r2SCAN+rVV10 predicts that CsNaPbO3 in C2/c has a calculated band-gap energy of 1.40 eV.
DFT-HSE06 predicts that Cs4InI5 in P4 has a calculated band-gap energy of 3.46 eV.
G0W0 with spin-orbit coupling gives Ag2HgSnSe2S2 in C2 a calculated band-gap energy of 0.65 eV.
DFT-HSE06 predicts that CaSbO2Cl in P2_1/m has a calculated band-gap energy of 4.35 eV.
DFT-HSE06 predicts that C2H7B7P2ICl in P2_1/c has a calculated band-gap energy of 4.35 eV.
DFT-HSE06 gives Mg2SnF6 in P-31m a calculated band-gap energy of 5.49 eV.
DFT-HSE06 gives C6H12PN3 in R3m a calculated band-gap energy of 5.11 eV.
r2SCAN+U predicts that åkermanite-type Sr2CoSi2O7 has a calculated band-gap energy of 3.68 eV.
evGW0 predicts that Rb2Sn2O3 in R-3m has a calculated band-gap energy of 2.59 eV.
DFT-HSE06 predicts that calcite-type GaBO3 has a calculated band-gap energy of 6.24 eV.
GW (G0W0@HSE06) gives Ca4N2S in Cmcm a calculated band-gap energy of 2.34 eV.
DFT-HSE06 gives Sb3Te2Se in P-3m1 a calculated band-gap energy of 0.00 eV.
DFT-r2SCAN predicts that YSc2O4 in Pm has a calculated band-gap energy of 0.00 eV.
DFT-HSE06 gives LiNi3AlO5 in Cm a calculated band-gap energy of 4.88 eV.
DFT-HSE06 predicts that AgBC4N4 in P-43m has a calculated band-gap energy of 5.99 eV.
DFT-HSE06 gives hexagonal Li3P in P6_3/mmc a calculated band-gap energy of 1.30 eV.